We ran r2SCAN+rVV10 on a Cl atom (in Cl3Ti; bonded to Ti) of the adsorbed product of the step TiCl4 → TiCl3* + Cl* on bare Ir(111) (coverage 0.98 per nm²) (remark: the product may have lower forms) and found that its bond distance R(Cl–Ti) is 2.20 Å and its height h above the top non-H atom of the adsorbate-free slab is 3.8 Å.

We ran r2SCAN+rVV10 on a Cl atom (in Cl3Ti; bonded to Ti) of the adsorbed product of the step TiCl4 → TiCl3* + Cl* on adsorbate-free W (110) facet (adsorbed at a surface density of 0.88 × 10¹⁴ per cm²) (remark: the product may have lower forms) and found that its bond distance R(Cl–Ti) is 2.22 Å and its height h above the top non-H atom of the adsorbate-free slab is 3.8 Å.